Calculated properties

Q: What does SevenNet-l3i5 (machine-learned potential) give for Fe substituting for Mo (site 1 of 3) in Mo3VS3Se5 (P3m1) (1 in 9) (remark: doubtful: it includes the strain energy of another functional's geometry)?
A: The substitution energy is 1.44 eV.

Task: estimate the r2SCAN meta-GGA result for substitutional C on the N site (site 4 of 4) in monoclinic Mg$_{2}$SnSiN$_{4}$ (P2$_{1}$) (site fraction 1/16).
Answer: substitution energy 3.59 eV

Task: estimate the DFT (PBEsol) result for substitutional La on the Sr site in rhombohedral BaSrZnAl (R3m) (site fraction 1/7).
Answer: substitution energy 0.16 eV

Q: What does DFT (PBEsol) give for Mn substituting for Zn in MgZnO2 (I-42d) (under +0.75% of biaxial strain in the (001) plane, 1 in 8)?
A: The substitution energy is 0.48 eV.

Q: What does DFT-LDA give for substitutional Ge on the Si site in orthorhombic La$_{2}$AlSi (Pmc2$_{1}$) (site fraction 1/8) (remark: doubtful: it includes the strain energy of another functional's geometry)?
A: The substitution energy is -0.28 eV.

Task: estimate the r2SCAN meta-GGA result for substitutional Tl on the Al site (12-fold site) in cubic Fe$_{5}$Al$_{8}$ (I-43m) (site fraction 1/16).
Answer: substitution energy 2.66 eV

Q: What does r2SCAN+SOC give for substitutional I on the Se site in rhombohedral Y$_{2}$Ga$_{2}$Se (R-3m) (site fraction 1/7) (remark: doubtful: it includes the strain energy of another functional's geometry)?
A: The substitution energy is 2.08 eV.

Task: estimate the r2SCAN+rVV10 result for substitutional Cl on the Se site in hexagonal Y$_{2}$CSe (P6$_{3}$/mmc) (site fraction 1/8).
Answer: substitution energy -0.38 eV